crystal	space group	theory	remark	result
La3Co2NiSn3	P-62m	GGA-PBEsol	without LO-TO splitting	top zone-centre optical mode 194 cm-1
VHg	P2_1/m	GGA-PBEsol	-	Fermi-surface average of v_F 2.756 10⁵ m/s
UCo4In	F-43m	MGGAC	doubtful	net magnetization 0.39 μ_B/atom
In6P3NSb2	P3m1	r²SCAN	-	mean atomic volume 26.8 A^3/atom